Calculated properties

detailed balance with unit sticking on RPBE//rev-vdW-DF2 predicts that atomic Cl adsorbed on Mo(111) (remark: the same calculation in rev-vdW-DF2 missed its lab check on binding energies) has a log10 k_des(200 °C) in s⁻¹ of -27.2, a log10 k_des(300 °C) in s⁻¹ of -20.1 and a log10 k_des(400 °C) in s⁻¹ of -15.0.
r²SCAN predicts that indium antimonide (#216) (under [110] uniaxial tensile stress) (remark: this method missed its lab check) has an ideal strength in tension (first peak of the true stress vs. strain curve) of 6.92 GPa and a normalised ideal strength σ_id/E of 0.116.
PBE0-D3(BJ)//ωB97X-D3(BJ) gives gaseous SO2 (name: sulfur dioxide) (remark: not checked against measurements) an adiabatic ionisation energy of 12.21 eV, a VEA of 0.94 eV and an anion VDE of 1.60 eV.
ωB97M-V/SMD//B3LYP-D4 gives the first transition state in the aqueous oxidation of the Si-Si bond of SiF-Si across the dimer of a nine-atom cage cut from Si(100) and capped with H (a cluster model of silicon) by H2O2 (3 further explicit waters, etchant at 1 mol/L, multistep oxidation; at this point: Si-O forms and H transfer) a Wiberg bond order between the central Si and the leaving Si of 0.90, a q_IAO(central Si) of 0.71 e, a charge of the departing Si atom in the intrinsic atomic orbital basis of -0.01 e and a WBI of the forming Si–O bond of 0.32.
r²SCAN predicts that N_O in low-density a-InGaZnO4 (5.53 g/cm³) (where the host O had bonds of 1.90, 2.02, 2.11 and 2.12 Å to Ga, Zn, In and Zn, respectively) (remark: a learned potential made the glass; not checked against measurements, and a related check on crystals missed; the RPA puts such levels lower in energy; one site in one model) has a (+/-) defect level below the bottom of the conduction band of 0.76 eV.
r²SCAN+rVV10 gives tin-doped tetragonal-phase HfO2 (P42/nmc), doping level 37.5% of cation sites (σ = 0, single SQS configuration, Hf20Sn12O64) (remark: not checked against measurements; the tetragonal cell is distorted, and is tetragonal only on average) a shortest pseudocubic lattice parameter of 5.034 Å, a length of the middle pseudocubic axis of 5.081 Å and a maximum pseudocubic lattice parameter of 5.284 Å.
one-shot HSE06 on r²SCAN+rVV10 orbitals and geometries gives a freestanding polar orthorhombic (Pmn2_1) HfO2 (011) slab with 5 cation layers (indexing cell 3.4 × 5.1 × 3.8 Å, biaxial strain: +1.5%, adsorbates: none) (remark: not checked against measurements; the k-mesh can miss a band edge) an electron affinity from the bulk CBM at the positive polar surface of 2.63 eV and a χ (bulk CBM, P⁻ surface) of 2.63 eV.
a collision-limit estimate on CCSD(T)//PBE0-D3(BJ) predicts that the gas-phase reaction ZnCl2(py) → ZnCl2 + pyridine (py: pyridine) (remark: not checked against measurements) has a log10 of an upper bound on the high-pressure rate constant in s⁻¹ at 200 °C of 4.9, a log10 of an upper bound on the high-pressure rate constant in s⁻¹ at 300 °C of 7.1 and a log10 of an upper bound on the high-pressure rate constant in s⁻¹ at 400 °C of 8.6.
transition-state theory on r²SCAN-D4//ωB97M-V predicts that the gas-phase reaction InCl2(NHEt) → InCl2(NH2) + C2H4 (remark: not checked against measurements) has a log10[k∞(200 °C)/s⁻¹] of -13.4, a log10[k∞(300 °C)/s⁻¹] of -8.7 and a log10[k∞(400 °C)/s⁻¹] of -5.4.
r²SCAN gives rhodium metal (#225) (stretched along [111] with all other stress components relaxed to a constant 2 GPa hydrostatic tension, stress and strain in excess of their hydrostatic values) (remark: not checked against measurements; run without spin, though a magnetic state lies lower at the highest stress; approximate; only a few wavevectors were tested) a σ_true at first loss of stability (by phonon softening) of 28.7 GPa and a tensile engineering strain at first instability of 8.9 %.
r²SCAN gives an In atom (bonded to 5 O; 3.33 Å from the defect) at interstitial H (charge +1; as a hydroxyl; nearest metals In at 2.5 Å, In at 2.6 Å, In at 2.7 Å, In at 2.7 Å and In at 3.0 Å) in non-crystalline In–Ga–Zn oxide with [In]:[Ga]:[Zn] = 5:1:3 (remark: such values missed their lab check, which had only other elements; a learned potential made the glass; the sign means little, as η is near 1) a ¹¹⁵In nuclear quadrupole coupling constant (C_Q) of -217 MHz and an EFG tensor asymmetry of 0.90.
r²SCAN gives V_OH defect (one H inside an O vacancy) in a-In-Ga-Zn-O with In:Ga:Zn = 3:1:1 (Zn–H–In bridge in charge state 0, Zn–H 1.73 Å, H–In 1.90 Å, min. H···O separation 2.74 Å) (remark: a learned potential made the glass) a net Bader charge of H of -0.47 e.
r²SCAN predicts that a Zn atom (neighbours O at 1.95, 2.11, 2.15, 2.26 and 2.38 Å; H at 1.76 Å; nearest metal Ga at 3.08 Å; 1.76 Å from the defect) at interstitial H (charge 0; as H on metal; nearest metals Zn at 1.8 Å, Ga at 2.6 Å, Ga at 2.7 Å, Ga at 2.9 Å and Zn at 3.1 Å) in non-crystalline In–Ga–Zn oxide with [In]:[Ga]:[Zn] = 2:3:1 (remark: a learned potential made the glass; the isotropic part lacks core polarization; this form is never the stable one in HSE06) has an isotropic ⁶⁷Zn hyperfine coupling constant of 22.7 MHz, a principal ⁶⁷Zn hyperfine coupling constant of smallest magnitude of 11.3 MHz, a principal ⁶⁷Zn hyperfine coupling constant of intermediate magnitude of 17.2 MHz and a principal value of A(⁶⁷Zn) with the largest magnitude of 39.6 MHz.
B3LYP-D4/C-PCM predicts that the second transition state in the aqueous cleavage of the Si-O bond of Si(OSiH3)2F-OSiH3 (a cluster model of SiO2) by HF (3 further explicit waters, etchant at 1 mol/L, associative path; at this point: Si-O breaks and H transfer) has a Si–O distance to the leaving group of 2.279 Å and a magnitude of the imaginary frequency ν‡ of 151 cm-1.
r²SCAN+rVV10 gives a free-standing (001) slab of polar orthorhombic (Pca21) Hf0.5Zr0.5O2 with 4 cation layers (pristine surfaces, after in-plane lattice relaxation, polar axis [001], Hf and Zr occupying alternate planes, areas and face polarity assigned from the unrelaxed cut) (remark: not checked against measurements; the film left that phase as it relaxed, and what it became depends on the search) an average net cation charge from Bader analysis in cation layer 1, counted from the face with positive bound charge of 2.61 e, an average net cation charge from Bader analysis in cation layer 2, counted from the face with positive bound charge of 2.64 e, an average net cation charge from Bader analysis in cation layer 3, counted from the face with positive bound charge of 2.64 e and an average net cation charge from Bader analysis in cation layer 4, counted from the face with positive bound charge of 2.61 e.
optB88-vdW//rev-vdW-DF2 predicts that Al–I scission in adsorbed [MeC(NMe)2]AlI yielding surface-bound [MeC(NMe)2]Al and I fragments on Al/Ir-terminated IrAl(110) (Me-amd: N,N'-dimethylacetamidinate) (remark: the same calculation in rev-vdW-DF2 missed its lab check) has an E_TS − E_IS, with the adsorbed reactant as initial state of 0.12 eV.